| Crystal | Space group | Theory | Remark | Direct absorption onset at α = 1 μm⁻¹ [eV] | Theoretical offset of the absorption onset above the band gap [eV] | Direct absorption onset at α = 10 μm⁻¹ [eV] | Direct-transition absorption coefficient α(589 nm) [per μm] | Ideal PCE at 0.5 μm absorber thickness (direct transitions only) [%] |
|---|---|---|---|---|---|---|---|---|
| KTl2TmF6 | P21/c | r2SCAN shifted to the HSE06 gap | 4f levels left out | 5.81 | 0.05 | 5.93 | 0.00 | 0.0 |